Simulation summary

orthorhombic Sc<sub>3</sub>CuN [No. 63] by r²SCAN (remark: metallic, and in good metals electrons carry most of the heat) -> K/G 2.07, longitudinal sound velocity 6.41 km s⁻¹, transverse wave speed c<sub>T</sub> 3.48 km s⁻¹, v<sub>m</sub> 3.88 km s⁻¹, Debye temperature T<sub>D</sub> 455 K, minimum lattice contribution to the thermal conductivity 1.2 W/m·K
rhombohedral KBa<sub>4</sub>Np<sub>3</sub>O<sub>12</sub> [No. 148] by r2SCAN+U -> average atomic basin volume of potassium from Bader analysis 16.1 Å3, average atomic basin volume of barium from Bader analysis 25.1 Å3, average atomic basin volume of neptunium from Bader analysis 15.0 Å3, average atomic basin volume of oxygen from Bader analysis 15.4 Å3
Y2MoRu3 [R-3m] by r²SCAN -> product of resistivity and electron mean free path along the least favourable axis 13.1 ×10⁻¹⁶ Ω m², spin polarization of the current 14 %
cubic gadolinium dodecaboride [No. 225] by r²SCAN (remark: metallic, and in good metals electrons carry most of the heat) -> K/G 1.04, longitudinal sound velocity 10.6 km s⁻¹, transverse wave speed c<sub>T</sub> 6.87 km s⁻¹, v<sub>m</sub> 7.54 km s⁻¹, Debye temperature T<sub>D</sub> 1116 K, minimum lattice contribution to the thermal conductivity 3.3 W/m·K
Cu2HgSnTe2Se2 [No. 42] by r2SCAN+rVV10 -> n(Cu 3d) per atom summed over filled states 9.8, mean energy of the filled copper 3d states measured from the Fermi level -2.25 eV, n(Hg 5d) per atom summed over filled states 10, mean energy of the filled mercury 5d states measured from the Fermi level -7.35 eV, n(Sn 5s) per atom summed over filled states 1.4, mean energy of the filled tin 5s states measured from the Fermi level -8.35 eV
monoclinic KTcBrCl<sub>6</sub> [No. 5] by r2SCAN+rVV10 shifted to the HSE06 gap -> refractive index along the b axis at 589 nm 1.84, RI at 589 nm (along c) 1.89, refractive index n at 589 nm for polarisation normal to (100) 2.39
orthorhombic Pd<sub>2</sub>InGa<sub>5</sub> [No. 71] by r²SCAN -> unscreened free-electron (Drude) plasma energy 6.44 eV, minimum Drude plasma frequency over polarization directions 4.54 eV, lowest-energy plasmon 14.10 eV, localised surface plasmon Q factor (−ε<sub>1</sub>/ε<sub>2</sub>) for 633 nm light 0.61, total solar absorptance of an opaque surface 27 %, daylight transmission at 10 nm thickness 17 %
tetragonal Hf<sub>2</sub>RhCu<sub>3</sub> [No. 99] by r²SCAN -> unscreened free-electron (Drude) plasma energy 3.10 eV, minimum Drude plasma frequency over polarization directions 1.34 eV, lowest-energy plasmon 12.43 eV, total solar absorptance of an opaque surface 51 %, daylight transmission at 10 nm thickness 26 %, bandwidth of hyperbolic dispersion 0.00 eV
tetragonal zirconium diarsenide [No. 129] by r²SCAN -> product of resistivity and electron mean free path along the least favourable axis 47.1 ×10⁻¹⁶ Ω m²
monoclinic C<sub>2</sub>H<sub>8</sub>Cl<sub>5</sub>Hg<sub>2</sub>N [No. 14] by r2SCAN+rVV10 -> shear modulus 5.5 GPa, Young's modulus 14.6 GPa, Poisson ratio 0.32, mass density 3.82 g/cm3, incompressibility K 13.5 GPa, universal anisotropy index (5G_V/G<sub>R</sub> + K<sub>V</sub>/K<sub>R</sub> − 6) 0.90
Tl3ReClF6 [P4/mbm] by r²SCAN -> n(Cl 3p) per atom summed over filled states 5.4, mean energy of the filled chlorine 3p states measured from the valence band edge -2.92 eV, n(F 2p) per atom summed over filled states 5.6, mean energy of the filled fluorine 2p states measured from the valence band edge -5.05 eV
Na2NiCoF8 [Cmmm] by r2SCAN+U -> electron effective mass for density of states calculations 18 mₑ, effective density of states in the conduction band at 300 K 1.9e+21 per cm³, spacing of the two lowest conduction bands in the spin channel of the CBM 0.68 eV, valence-band hole effective mass 12 mₑ, m*<sub>DOS</sub>,h 16 mₑ, valence band effective density of states N<sub>v</sub> at 300 K 1.6e+21 per cm³